Computed values

Sc4O4(OH)3F [Pm] by G₀W₀@r2SCAN → theoretical least direct gap by G0W0 with spin-orbit coupling 7.66 eV, theoretical excess of the least direct gap over the band gap by G0W0 with spin-orbit coupling 0.03 eV
NaPb2NdS4 [Cmmm] by r2SCAN+rVV10 → formation energy -1.38 eV/atom